PBEsol on rescaled r2SCAN geometries run on RuAl (ruthenium monoaluminide) (space group #221), free-standing (100) slab, 1.04 nm thick,, 7 atomic layers, both faces Al-terminated, with 5.6 Cl atoms/nm² adsorbed in an ordered layer on the top face, 300 K, current along [010] (remark: not checked against measurements) finished: ballistic conductance per width = 10.6 G₀/nm, ballistic conductance per cross-sectional area = 0.787 ×10¹⁵ S/m², ratio to the bulk's ballistic conductance per area = 0.615, ratio to the bulk's conductivity (at the same constant relaxation time) = 0.472, ratio to the clean film's ballistic conductance (along the same crystal direction) = 0.977
RPBE on rescaled r2SCAN geometries run on Ir (iridium) (space group #225), free-standing (111) slab, 4 nm thick,, 18 atomic layers, 300 K, current along [10-1] (remark: not checked against measurements; a lower magnetic state may have been missed) finished: ballistic conductance per width (Fermi level shifted by -0.2 eV) = 89.2 G₀/nm, ballistic conductance per width (Fermi level shifted by -0.1 eV) = 89.4 G₀/nm, ballistic conductance per width (Fermi level shifted by +0.1 eV) = 88.5 G₀/nm, ballistic conductance per width (Fermi level shifted by +0.2 eV) = 89.3 G₀/nm